r²SCAN run on TiMnSn4 (space group P6_222) finished: volume = 21.8 A^3/atom
diffusion Monte Carlo on cohesion (with LDA's fixed nodes, against r²SCAN) run on ordered Ba0.8Sr0.2O (space group R-3m) finished: diffusion Monte Carlo correction to the cohesive energy = -0.14 eV per atom
HSE run on MgHgTe2 (space group Pmn21) finished: calculated energy gap = 1.35 eV
r²SCAN run on Co5O8 (space group F-43m), (100) surface finished: surface energy = 0.93 J/m2
r²SCAN+U run on Er2Zn(SeO4)2(TeO3)2 (space group P-1) finished: mass per unit volume = 5.89 g/cc, E_compound − E_competing phases = 37 meV per atom
r²SCAN run on ErCo2B2 (space group I4/mmm), (103) face, spin-unpolarized finished: surface energy = 2.28 J/m2
r²SCAN+DMFT at 600 K with a fixed double counting, paramagnetic run on MgMnAl (space group Imma), double counting: fixed, bands: r2scan, kelvin: 600 finished: DMFT bandgap E_g in the PM phase = 0.0 eV, largest long-lived local moment along one axis in paramagnetic DMFT = 2.60 Bohr magnetons, largest DMFT instantaneous local moment m_inst along the spin quantisation axis = 2.99 Bohr magnetons
G₀W₀@r²SCAN, before the exciton run on HfGeO4 (space group I4_1/a) finished: one-shot GW bandgap before subtracting the exciton binding energy = 6.86 eV